HSEsol gives YNi (P2₁/m) (remark: doubtful: it relaxed to a cell whose proportions differ from the given one's by over 8%) a calculated band gap of 0.00 eV.

HSE06 hybrid DFT predicts that InCu₂PSe₄ (I-42m) has a calculated band gap of 0.51 eV.

HSE06 hybrid DFT predicts that Pb3O4 (Pbam) (+1.5% uniaxial strain along [010]) has a calculated band gap of 1.87 eV. Experimentally, unstrained Pb3O4 (red lead, P42/mbc) has a band gap of 2.14 eV.

HSE06 hybrid DFT gives Au₃PS₄ (Pmn2₁) a calculated band gap of 2.09 eV.